crystal & space group & method & volume [Å³ per atom] \\
\hline
Ti$_{2}$MnIr$_{2}$PdAl$_{2}$ & P$\bar{4}$m2 & r2SCAN meta-GGA & 13.9 \\
ScHfAu$_{4}$Si$_{2}$ & Amm2 & r2SCAN meta-GGA & 17.4 \\